Task: estimate the DFT-PBEsol result for a single In atom adsorbed on Rh(111).
Answer: distance to the nearest Rh atom (at the easiest hop's saddle) 2.64 Å, height above the clean surface's outermost atom (at the easiest hop's saddle) 2.26 Å, Bader charge (at the easiest hop's saddle) 0.48 e and magnitude of its Hirshfeld spin moment (at the easiest hop's saddle) 0.00 μB